At the DFT-LDA level, Sc on the La site in orthorhombic lanthanum gallate (1 out of 8) (remark: doubtful: it includes the strain energy of another functional's geometry) shows a ΔE_sub of 1.06 eV.

According to GGA-PBEsol, the (110) surface of MgNbRuAl [F-43m] (film 13.3 angstroms in thickness) has a vacuum work function of 4.19 eV.